ordered Hf0.25Zr0.75Se2 [P-3m1], 2D form, 1 layer by PBE+D3(BJ) => hole conductivity effective mass (directional harmonic mean) 0.172 m₀
N3Sc2Y [I4/mmm] by DFT (PBE) => DOS near EF (about ±0.2 eV) 0.022 states/eV per atom
orthorhombic O3SrZr(001) surface [Pnma], 8.6 Å film by DFT (PBEsol) => E_vac − E_VBM 5.84 eV
AsIn, (110)-oriented slab, about 9 Å thick by PBE+D3(BJ) => E_vac − E_VBM 4.89 eV
MgPb3I8 [P2/m], sheet, 2 layers by PBE+D3(BJ) => E_vac − E_VBM 6.09 eV
MgPbSeTe [R3m], (11-20) surface, 4.3 Å film by r2SCAN meta-GGA => electron affinity 3.12 eV
LaNdTe6 [Amm2] by PBE+D3(BJ) => magnetization M 0.38 μ_B/atom
chalcopyrite CuGaSe2(110) surface [I-42d], 17.7 Å film by DFT (PBE) => electron affinity 4.25 eV [experiment: CuGaSe2 (I-42d): electron affinity = 4 eV]